Simulation summary

With LAK ΔSCF on r2SCAN geometries, we obtain for a Ga atom (with a share of the trapped electrons; neighbours O at 1.81, 1.84, 1.84 and 1.93 Å; nearest metal In at 3.00 Å; 2.29 Å from the defect) at an O vacancy (charge 0; the missing O was bonded to 1 In, 1 Ga and 2 Zn; nearest metals In at 1.6 Å, Zn at 1.8 Å, Ga at 2.3 Å, Zn at 2.8 Å and Ga at 3.4 Å) in amorphous InGaZnO4 (cooled at 270 K/ps) (remark: not checked against measurements; a learned potential made the glass) a Ga 2p XPS binding energy shift vs. the mean over Ga atoms in the defect-free film of -0.01 eV.